Simulation summary

intermetallic La4IrCu3 [Pmm2, #25] by DFT-r2SCAN -> volume 24.8 Å³/atom
HgHI [C2, #5] by r2SCAN+rVV10 -> electron effective mass 0.80 m_e
C15H10Cl2O2 [P-1] by r2SCAN+rVV10 -> electron density of states mass 3.3 m_e, effective density of conduction states at 300 K 1.5e+20 per cm³, distance to the next conduction band 0.36 eV, hole mass 3.5 m_e, hole density of states mass 4.7 m_e, effective density of valence states at 300 K 2.5e+20 per cm³
Ba2SnAsP [P21/m] by r2SCAN with spin–orbit coupling -> valence spin splitting 0.00 meV, valence spin splitting coefficient α 0.00 eV Å, conduction spin splitting 0.00 meV, conduction spin splitting coefficient α 0.00 eV Å
intermetallic Ba3In2Sn7 [R-3m, #166] by DFT-r2SCAN -> unscreened plasma energy of free electrons 3.29 eV, least unscreened plasma energy over polarisations 3.22 eV, lowest plasmon 11.15 eV, plasmonic quality −ε1/ε2 at 633 nm 0.78, sunlight absorbed by an opaque piece 27 %, daylight through a 10 nm film 23 %
intermetallic LaAu5 [P6/mmm, #191] by DFT-r2SCAN -> absorption of a small sphere in water (400 to 700 nm) 26 μm²/μm³, absorption of a small sphere in water (700 to 1350 nm) 5.6 μm²/μm³
CaSeO4 [I41/amd] by r2SCAN shifted to the HSE06 gap -> refractive index at 589 nm (across c) 1.70, refractive index at 589 nm (along c) 1.78
Cu2NaH3S2O10 [C2/m, #12] by DFT-r2SCAN -> calculated least direct gap 1.59 eV
Ag2Sn3Se8 [C2/m] by r2SCAN+rVV10 -> elastic constant (C46) 3.5 GPa
sodium nickel iridium fluoride (NaNiIrF6) [P-31c, #163] by r2SCAN+U -> electron density of states mass 3.4 m_e, effective density of conduction states at 300 K 1.6e+20 per cm³, distance to the next conduction band of its spin 0.03 eV, distance to the conduction bottom of the other spin 0.28 eV, hole mass 47 m_e, hole density of states mass 42 m_e
BaCdIn2Cl6 [R-3] by r2SCAN+rVV10 -> hole mass (in the ab plane) 1.8 m_e, hole mass (along c) 1.2 m_e
MnSr2Ge2O7 [P-421m, #113] by r2SCAN+U -> mean spins with what they induce (Mn) 5 μB
beta-Dy2B4O9 by DFT-r2SCAN -> hole mass (at 12° from the normal to the ac plane) 3.3 m_e, hole mass (at 6° from a) 11 m_e, hole mass (at 5° from the normal to the ab plane) 16 m_e
CdK2SeS [P21/m, #11] by r2SCAN+rVV10 -> electron mass (along b) 0.20 m_e, electron mass (at 8° from the normal to the bc plane) 0.33 m_e, electron mass (at 8° from c) 0.42 m_e
barium beryllium neptunium nitride (BaBeNpN3) [P-1, #2] by DFT-r2SCAN -> electrons per atom (filled shells, N 2p) 4.0, band centre from the valence band top (filled shells, N 2p) -2.79 eV
Y5Ru4Cu [P4/mmm] by DFT-r2SCAN -> electrons per atom (filled shells, Y 4d) 2.1, band centre from the Fermi level (filled shells, Y 4d) -1.91 eV, electrons per atom (filled shells, Ru 4d) 7.5, band centre from the Fermi level (filled shells, Ru 4d) -1.56 eV, electrons per atom (filled shells, Cu 3d) 9.7, band centre from the Fermi level (filled shells, Cu 3d) -3.18 eV